At the scalar-relativistic ωB97M-V level, the isolated neutral Zn–Ag diatomic system (collision: head-on, energy: CM frame, electronic state: lowest found) (remark: not checked against measurements) shows a closest-approach distance at 1 eV of 2.014 Å, a closest-approach distance at 3 eV of 1.844 Å, a closest-approach distance at 10 eV of 1.606 Å, a closest-approach distance at 30 eV of 1.368 Å, a closest-approach distance at 100 eV of 1.103 Å and a closest-approach distance at 300 eV of 0.856 Å.
According to optB88-vdW//r2SCAN+rVV10, the reaction HfCp2Me2 → C12H15Hf* + H* (by C-H scission; HfCp2Me2 = bis(cyclopentadienyl)dimethylhafnium) on bare Pt(111) (1.07 nm² cell) (remark: not checked against measurements; its electronic state is in doubt) has a reaction energy with the products still adsorbed, referenced to the separated reactants of -1.97 eV.
According to r2SCAN+rVV10, the band of the twist of SiH2 bonded to two Ge (one mode per cell) at the reacting site after the step SiH2(g) → SiH2* (at neighbouring atoms of two dimers in one row (bare Ge and bare Ge)) on clean 2×1-reconstructed Si(001) surface (2.4 nm² supercell) (remark: not checked against measurements; this method's intensities are noisy on Si and Ge, and weak ones by twofold or more; the product may have lower forms) has an absolute IR intensity A per cell (E-field perpendicular to the surface) of 0.2 km/mol.
At the HSE06 level, an O vacancy near the interface of SiO2 on Si(001) (0.2 Å into the Si from interface 2, at a site bonded to 2 Si) (remark: one site in one model; one charge is only metastable; this method missed its lab check; includes rebonding) shows a vertical charge transition level above the Si VBM (charge +1 → 0) of 0.66 eV, a structural relaxation energy after vertical charging, q = +1 to q = 0 of 1.78 eV and a 1D configuration coordinate offset ΔQ, charge states +1/0 of 9.9 amu^½ Å.